Computed values

## amorphous oxide with a metal composition of In:Ga:Zn = 1:1:2, O atom (neighbours Zn at 1.88 Å (which has 3 O), Zn at 1.93 Å (5 O), Zn at 1.94 Å (4 O); 3.32 Å from the defect) at an O vacancy (charge 0; the missing O was bonded to 2 In and 2 Zn; nearest metals Zn at 1.7 Å, In at 2.0 Å, In at 2.1 Å, Zn at 2.4 Å and In at 3.2 Å)
LAK with a full core hole on r2SCAN geometries results
remark: such values missed their lab check; a learned potential made the glass
ΔE_onset (O K-edge XAS, relative to the same atom without the defect): -0.32 eV
E_centroid(with defect) − E_centroid(without defect) for the same atom's O K-edge absorption: 0.27 eV

## bixbyite In2O3 in Ia-3, Ca on In's site, on the In site with 6 O neighbours at a mean 2.18 Å, net spin 2 μB at charge +1 and 1 μB at charge 0
HISS results
remark: the same atoms are lower as another defect; the host itself traps this carrier about as well; this method missed its lab check
(+/0) defect level above the top of the valence band: 0.80 eV
donor ionization energy (+/0): 2.75 eV

## α-quartz SiO2(0001) (9.7 geminal silanols nm⁻²), band of the O-H stretch of hydrogen-bonded OH bonded to Si (the higher in wavenumber of 2 such; one mode per cell) at the reacting site before the step O-H* + SiMe3(NMe2) → O-SiMe3* + HNMe2, cell covering 1.4 square nanometres
r2SCAN+rVV10 results
remark: not checked against measurements
per-cell infrared absorption intensity for light polarized normal to the surface: 0.0 km/mol

## the reactant complex of the gas-phase protolysis ReCl5 + (CH3)3CNH2 → Re((CH3)3CNH)Cl4 + HCl, triplet
ωB97X-V results
sum of Hirshfeld charges on the atoms of the first reactant: -0.25 e
net spin population on the first reactant fragment: 1.98

## three-reactant thermal ALD of platinum on the Pt(111) facet, with a PtF6 dose, then a NH3 dose, then a H2 dose, doses: 10 Pa for 2 s then 100 Pa for 10 s then 100 Pa for 10 s, with 5 s purges
a mean-field microkinetic model on rev-vdW-DF2 (worse than guessing on published processes) results
remark: this model missed its lab check; saturation is unsure, as dense layers rebuild the surface; no growth of Pt; that may be false, as this functional puts deposition too far uphill
net GPC (Pt, 200 °C): 0.00 atoms/nm²
net GPC (Pt, 300 °C): 0.00 atoms/nm²

## H-terminated Si(100)-(2×1) (one H per dimer atom), C atom (in C5HCuF6O2; bonded to 3 F and C; one of 2 alike) of the adsorbed product of the step Si-H* + Cu(hfac)2 → Si-Cu(hfac)* + Hhfac, surface coverage 0.85 nm⁻²
HSE06 ΔSCF on r2SCAN+rVV10 geometries results
remark: its lab check passed, but had no case like this; the product may have lower forms
C 1s core-level binding energy (CLBE, from the surface's pre-adsorption vacuum level, aligned to one measured peak): 297.02 eV

## a Ga dangling bond (backed by three As) with added Cl near the interface of Al2O3 on In0.5Ga0.5As(110), 1.1 Å into the In0.5Ga0.5As from interface 1, the upper (110) face of In0.5Ga0.5As against Al2O3
HISS results
remark: one site in one model; the site was built around H, so may be tight; a lower structure may be missing; the passivant also bonds to other atoms; not checked against measurements
passivation energy ΔE_pass w.r.t. molecular Cl2 at EF − E_VBM = Eg/2 in In0.5Ga0.5As (< 0 if exothermic): -1.79 eV
passivation reaction energy (negative if exothermic) from HCl, releasing 1/2 H2, Fermi level at mid-gap of In0.5Ga0.5As: -0.77 eV

## GeSe2 (amorphous), reaction Se-Se + HBr → Se-Br + H-Se of one molecule with one Se-Se bond, at one 2.35 Å bond picked as typical, with the attacked Se bonded to 1 Se and 1 Ge, and the leaving Se to 1 Se and 1 Ge at an angle of 91° to the bond, in the product
r2SCAN+rVV10 results
remark: a learned potential made the glass
d(Se_attacked–Se_leaving): 2.86 angstrom
distance from the molecule-derived Br to the attacked Se site: 2.44 angstrom
Br(molecule)–H(transferred) distance: 5.44 angstrom
distance d(Se–H) between the leaving and transferred atoms: 1.48 angstrom

## amorphous oxide with a metal composition of In:Ga:Zn = 2:3:1, O atom (bonded to 2 In and 1 Ga; 3.01 Å from the defect) at interstitial H (charge -1; as a hydroxyl; nearest metals In at 2.6 Å, In at 2.7 Å, In at 2.7 Å, In at 2.8 Å and In at 2.9 Å)
r²SCAN results
remark: not checked against measurements; a learned potential made the glass; it may ionize in a larger cell; metals trap two of the electrons, and in HSE06 such forms are almost never as stable as charge +1; includes a lasting rearrangement of the glass; without the cell's charged background, about 0.2 eV higher per unit of positive charge; with the core hole its sign may differ
O 1s binding energy shift without final-state effects, relative to the O average in the defect-free film: -0.14 eV
O 1s BE shift (initial state only, same atom, defective minus pristine): 0.01 eV

## wurtzite AlN(0001) sandwiched between short-circuited Ru(0001) electrodes, 8 cation planes thick, hcp Ru strained to fit the film, abrupt single-domain model, with 1 N added for each outermost cation at its top interface, polarized toward the top interface
r2SCAN+rVV10 results
remark: the same calculation in HSE06 missed its lab check
electron injection barrier at the electrode from which the polarization points away: 3.13 eV
electron barrier height for polarization directed toward the interface: 3.22 eV
Φp (P pointing away from the interface): 1.80 eV
hole SBH at the interface on the head side of the polarization vector: 1.71 eV

## interstitial O near the interface of HfO2 on GaN(0001), 0.3 Å into the GaN from interface 1, the Ga face, (0001), of GaN against HfO2, bonded to 1 Ga + 1 N at charge 0, bonded to 1 Ga + 2 Hf at charge -2
HISS results
remark: one site in one model; the defect moves or rebonds away from this site; its depth differs with its charge; the same calculation in HSE06 missed its lab check
(0/-2) charge transition level above the VBM of GaN: 1.67 eV

## gas-phase dissociative ionization e⁻ + ZnEt(NMe2) → ZnEt + NMe2⁺ (rearranged) + 2 e⁻
CCSD(T)//ωB97X-D3(BJ) results
remark: not checked against measurements
thermodynamic energy threshold E_thr at 0 K: 8.86 eV